Simulation summary

In3AlAs4 in P-43m, Ti on Al's site, an ordered alloy by r2SCAN+rVV10 => Q_Bader(Ti), q = +1 1.57 e, Q_Bader(Ti), q = 0 1.47 e
Al7GaN8 in #8, Ti_Ga center, chemically ordered alloy by r2SCAN => Q_Bader(Ti), q = +1 2.06 e, Q_Bader(Ti), q = 0 1.79 e, Q_Bader(Ti), q = -1 1.45 e
Ti on Mo's site beside O on S's site in free-standing monolayer 2H-MoS2 by HSE06 (remark: such sites, shapes and spins missed their lab check) => Bader partial charge on the Ti atom, cell charge 0 1.81 e, d(O–Ti) to the nearest neighbour at q = 0 1.95 Å, Bader partial charge on the O atom, cell charge 0 -1.13 e, N_↑ − N_↓ (q = -1) 1 μ_B, d(Ti–O) to the nearest neighbour at q = -1 1.95 Å, Bader partial charge on the Ti atom, cell charge -1 1.79 e
pristine rutile TiO2(110), top Ti atom (originally bonded to 5 O) carrying 4 CH3COO (the surface has 4 H on its O atoms), cell area 1.15 nm² by r2SCAN+rVV10 (remark: a state may be metastable; crowded by its periodic images; sensitive to the slab's thickness) => Ti Bader charge 2.37 e, total Bader charge on the ligands -2.57 e, Δz of the Ti atom (positive outward) 3.17 Å, bond length from the Ti atom to its nearest bonded surface atom 1.78 Å, remaining surface coordination of the Ti atom, ligands excluded 1
alpha-aluminum fluoride in #167, Ti_i center by r2SCAN (remark: may be far off, from a poor partition) => Q_Bader(Ti), q = +3 2.21 e, Q_Bader(Ti), q = +2 1.66 e, Q_Bader(Ti), q = +1 1.08 e, Q_Bader(Ti), q = 0 1.17 e, Q_Bader(Ti), q = -1 1.01 e, Q_Bader(Ti), q = -2 1.23 e
4H-silicon carbide, Ti_C center, site 2b, first coordination shell 4 × Si, average site–Si distance 1.88 Å by r2SCAN (remark: this charge state isn't settled) => Q_Bader(Ti), q = 0 0.97 e
ZnInGaO4 (indium gallium zinc oxide) in #160, Ti_Zn center by r2SCAN => Q_Bader(Ti), q = +2 2.28 e
GaAs (gallium arsenide), Ti_Ga center by r2SCAN => Q_Bader(Ti), q = +1 1.55 e, Q_Bader(Ti), q = 0 1.45 e, Q_Bader(Ti), q = -1 1.28 e
ZnTe in F-43m, interstitial Ti by r2SCAN+rVV10 => Q_Bader(Ti), q = +2 1.26 e, Q_Bader(Ti), q = +1 1.05 e
ferroelectric lithium niobate, Ti_i center by r2SCAN (remark: the guest may have taken a host atom's site; this charge state isn't settled) => Q_Bader(Ti), q = +4 2.35 e
MgZn7Se8 in F-43m, Ti on Mg's site, an ordered alloy by r2SCAN => Q_Bader(Ti), q = +2 1.73 e, Q_Bader(Ti), q = +1 1.60 e, Q_Bader(Ti), q = 0 1.35 e
C in Fd-3m, Ti on C's site by r2SCAN => Q_Bader(Ti), q = +1 1.58 e, Q_Bader(Ti), q = 0 1.55 e, Q_Bader(Ti), q = -1 1.39 e